When NbCo2Te3 (space group P2_1/m, #11) is calculated with r²SCAN+rVV10, the ⟨q_Bader⟩(Co) is -0.01 e, the ⟨q_Bader⟩(Nb) is 1.24 e and the ⟨q_Bader⟩(Te) is -0.41 e.

When K2CoWO2(PO4)2 (space group P41212) is calculated with r²SCAN+U, the B0 is 77 GPa.